With r2SCAN, we obtain for germanium diffusion along the CSL heterointerface of Cu(111) and Ta-terminated TaN(0001) in the WC structure (matched at 4:3 surface cells, rotated by 30°, TaN strained by -0.6% and -0.6%) (remark: this method missed its lab check; an idealized interface; may depend on the cell's width) an energy barrier for Ge interstitial or interstitialcy migration along [-101] of 0.28 eV and an energy barrier for Ge interstitial or interstitialcy migration along [1-21] of 0.28 eV.